DFT results

Within r2SCAN+rVV10, a surface Ge atom (bonded to 3 Ge, and to C of the adsorbate; 0.4 Å below the adsorbate-free surface's top heavy atom; one of 2 alike) beside intact adsorbed benzene on bare Ge(100) in the p(2×2) buckled-dimer reconstruction (surface coverage 0.78 nm⁻²) is found to have a shortest bond length Ge-Ge of 2.47 Å, a longest bond length Ge-Ge of 2.49 Å and a bond length Ge-C (to the adsorbate) of 2.08 Å.